DFT results

Q: What does r²SCAN+D3(BJ) give for trigonal BiSbSSe2 (space group No. 156)?
A: The calculated direct band gap is 0.463 eV.

Task: estimate the optB88-vdW result for B1 chromium monocarbide.
Answer: total magnetic moment per atom 0.71 Bohr magnetons per atom

Q: What does MACE-MPA-0 (machine-learned potential) give for orthorhombic ordered Mg0.5Zn0.5SnO3 (space group No. 44)?
A: The v_t (polycrystal) is 2.452 km/s and the Debye temperature derived from elastic moduli is 316.3 K.

Q: What does PET-OMat-S (machine-learned potential) give for tetragonal Mg3BN3 (magnesium boron nitride) (space group No. 123) (remark: without LO-TO splitting)?
A: The highest Γ-point phonon frequency is 1720 cm^-1.